DFT results

Within r2SCAN on HSE06 geometries, La substituting for Al complexed with Ge substituting for Al in α-alumina in R-3c (charge 0, spin 1/2, about C1 symmetry, nucleus: O with 3 Al at 1.82 to 1.97 Å and 1 Ge at 1.96 Å, 1.96 Å from the atom with the most spin) (remark: this charge is never the stable one) is found to have an oxygen-17 quadrupole coupling constant (QCC) of 2.49 MHz and a N↑ − N↓ in the atom's Voronoi cell of 0.113 electrons.
Ca substituting for Hf in monoclinic hafnium oxide (charge -1, spin 1/2, about C1 symmetry, nucleus: O with 3 Hf at 2.04 to 2.19 Å, 2.74 Å from the atom with the most spin) was studied in r2SCAN on HSE06 geometries (remark: this charge is never the stable one; the sign means little, as η is near 1), where its oxygen-17 quadrupole coupling constant (QCC) equals -1.52 MHz.